Simulation summary

| Formula | Symmetry | Theory | Remark | Formation energy [eV/atom] |
|---|---|---|---|---|
| cubic TiIr₂Ga | Fm3̄m, no. 225 | HSE06 | - | -0.86 |
| B4PBiSb2 | R3m | LDA | doubtful: it includes the strain energy of another functional's geometry | 0.44 |
| Ca2Pt3Si | R-3m | PET-MAD-S 1.6 (machine-learned potential) | - | -1.09 |
| monoclinic La₄BiAsSb₂ | P2/m, no. 10 | PET-OMAD-S (machine-learned potential) | - | -1.09 |
| orthorhombic Ru₂NiAl₃ | Cmmm, no. 65 | SevenNet-l3i5 (machine-learned potential) | - | -0.73 |
| Mg2Pb2PAs3 | C2 | HSE06 | - | -0.22 |
| tetragonal Au₂Pd₂SnSb | I4mm, no. 107 | SevenNet-l3i5 (machine-learned potential) | - | -0.27 |
| monoclinic In₂Se₂BrI | Cm, no. 8 | r2SCAN+D4 | - | -0.83 |
| trigonal CdPb₂Se₃ | P3̄m1, no. 164 | rMS-RPBEl | doubtful: it includes the strain energy of another functional's geometry | -0.44 |
| orthorhombic Hf₃TiC₂N₂ | Pmm2, no. 25 | HSE06 | doubtful: it includes the strain energy of another functional's geometry | -1.46 |
| monoclinic Pb₄Ge₂S₃Se₃ | C2/m, no. 12 | r2SCAN | - | -0.47 |
| trigonal WSnS₂Se₂ | P3̄m1, no. 164 | LDA | - | -0.37 |
| AuCN | P6mm | SevenNet-l3i5+D3(BJ) (machine-learned potential) | - | 0.38 |
| rhombohedral Cd₂Zn₃S₂Te₃ | R3m, no. 160 | PBEsol | - | -0.46 |
| hexagonal KBrF₂ | P6₃/mmc, no. 194 | LDA | doubtful: it includes the strain energy of another functional's geometry | -2.02 |
| tetragonal ZnNiGaAl | P4mm, no. 99 | LDA | - | -0.20 |